Computed values

Formula	Space group	Method	Result
VTi₂C₃	#71	r2SCAN meta-GGA	mean Ti Bader volume 7.6 Å³; mean V Bader volume 7.7 Å³; mean C Bader volume 11.7 Å³
C₁₆H₃₆Ag₂N₈O₈	#2	r²SCAN+rVV10	formation energy per atom -0.34 eV/atom
CdCsSb	#129	HSE06 hybrid DFT	calculated band gap including spin-orbit coupling 0.00 eV
La₃P₂Te	#71	r²SCAN+rVV10	closest La–P contact distance 2.96 Å; closest La–Te contact distance 3.11 Å